We ran r2SCAN on the lanthanum aluminum germanide La2Al3Ge in No. 25 and found that its electron-phonon resistivity at 300 K is 42.4 uOhm cm. We ran PBEsol on RhCu intermetallic in No. 99 and found that its electron-phonon resistivity at 300 K is 15.7 uOhm cm. We ran PBEsol on LaAuZn2Sn intermetallic in No. 107 (fixed SrAuZn2Sn cell) and found that its electron-phonon resistivity at 300 K is 32.2 uOhm cm. We ran PBEsol on Pd3Cu intermetallic in No. 221 and found that its electron-phonon resistivity at 300 K is 5.2 uOhm cm. When Nb2RuMo in C2/m is calculated with r2SCAN, the electron-phonon resistivity at 300 K is 11.2 uOhm cm. When Nb2TaMo3 intermetallic in No. 99 is calculated with PBEsol, the electron-phonon resistivity at 300 K is 5.5 uOhm cm. When CdAg3 in P-6m2 is calculated with r2SCAN, the electron-phonon resistivity at 300 K is 3.8 uOhm cm. When Mg2ZrTi intermetallic in No. 99 is calculated with r2SCAN, the electron-phonon resistivity at 300 K is 25.3 uOhm cm. We ran r2SCAN on the titanium palladium silicide TiPdSi in No. 186 (remark: doubtful) and found that its electron-phonon resistivity at 300 K is 56.8 uOhm cm. When the zirconium molybdenum carbide Zr2Mo2C3 in No. 166 is calculated with r2SCAN, the electron-phonon resistivity at 300 K is 50.8 uOhm cm. When the zirconium niobium silicide ZrNbSi in No. 46 is calculated with r2SCAN, the electron-phonon resistivity at 300 K is 29.1 uOhm cm. When the tantalum zirconium tungsten carbide Ta2ZrWC3 in No. 160 (fixed Ta2NbWC3 cell) is calculated with PBEsol, the electron-phonon resistivity at 300 K is 57.8 uOhm cm.